When the elementary step CH$_{2}$C(O)CHCO* + * → CH$_{2}$C(CH)O* + CO* on Rh(111) is calculated with rev-vdW-DF2 (remark: not checked against measurements), the energy of reaction with all species adsorbed separately is -0.26 eV.
We ran PBE0-D3(BJ) on r2SCAN+rVV10 geometries on the reaction Si-O + HCl → Si-Cl + H-O of one molecule with one Si-O bond in methylated silica glass (SiCOH) with three Si atoms per methyl group (simulation cell Si$_{30}$C$_{10}$O$_{55}$H$_{30}$) (at one 1.62 Å bond picked as typical, with the attacked Si bonded to 4 O, and the leaving O to 2 Si at an angle of 132° to the bond) (remark: the same calculation in r2SCAN+rVV10 missed its lab check on reaction energies; the glass is a bond-switching model) and found that its energy of the product minus that of the free molecule plus the empty glass is 0.62 eV.
We ran r2SCAN+rVV10 on the reaction [C5H7O2]* + Ru(tmm)(CO)3 → [C5H7O2]Ru(tmm)(CO)2* + CO (Ru(tmm)(CO)3 = tricarbonyl(trimethylenemethane)ruthenium) at a full inhibitor layer of acetylacetone (enol) (bound by Hacac + OH* → C5H7O2* + H2O; 3.3 per nm²), less one molecule per cell, on a-HfO$_{2}$ (6.7 OH/nm²) (1.19 nm² cell) (remark: not checked against measurements; one patch of a glass that a learned potential made) and found that its adsorbed-product state energy with respect to the isolated reactants is 0.83 eV and its net reaction energy with reactants and products at infinite separation is 0.98 eV.
When the reaction Al(CH3)3Cl* + TiCpCl2* → Ti(CH3)CpCl2* + Al(CH3)2Cl* on Al-terminated γ-TiAl(110) is calculated with rev-vdW-DF2 (remark: this method puts whole depositions too far uphill), the energy of reaction with all species adsorbed separately is 0.07 eV.
When the reaction SiC* → C* + Si* on Si-terminated tetragonal MoSi2(112) is calculated with r2SCAN+rVV10//rev-vdW-DF2 (remark: not checked against measurements; the surface itself rearranges), the energy of reaction with all species adsorbed separately is 0.82 eV.
We ran rev-vdW-DF2//r2SCAN+rVV10 on the reaction O-[C3H9Si]* + Hf(MeCp)2Me(OMe) → O-Hf(MeCp)2(OMe)* + [C3H9Si]Me (Hf(MeCp)2Me(OMe) = methoxo(methyl)bis(methylcyclopentadienyl)hafnium) at a full inhibitor layer of (dimethylamino)trimethylsilane (bound by SiMe3(NMe2) + H* → SiC3H9* + C2H7N; 2.8 per nm²), less one molecule per cell, on a-SiO$_{2}$ (4.1 OH/nm²) (1.45 nm² cell) (remark: not checked against measurements; a spectator ligand has slipped on or left its metal; one patch of a glass that a learned potential made; the slab has a lower form) and found that its adsorbed-product state energy with respect to the isolated reactants is 0.66 eV.
When the reaction CH2OH* → CH2* + OH* on N-terminated ε-TaN(10-11) is calculated with optB88-vdW//rev-vdW-DF2 (remark: not checked against measurements), the energy of reaction with all species adsorbed separately is -2.16 eV.
We ran RPBE//r2SCAN+rVV10 on the reaction RuCp2 → Ru(C5H5)* + C5H5* (dissociative adsorption) on bare Ru(0001) (1.01 nm² cell) (remark: not checked against measurements) and found that its reaction energy with the separated reactants as the zero of energy, to the product is -0.64 eV and its product energy referenced to the separated reactants, at the energetically preferred site found is -0.98 eV.